Formula	Symmetry	Functional	Remark	Excess enthalpy over a mechanical mixture of Pm-3m ScAl and Pm-3m CoAl [meV per atom]
tetragonal ScCoAl2	P4/mmm	LDA	doubtful: the cell and its end members may not have kept one structure	209.1
cubic Sc3CoAl4	Im-3m	r2SCAN	doubtful: the cell and its end members may not have kept one structure	247.7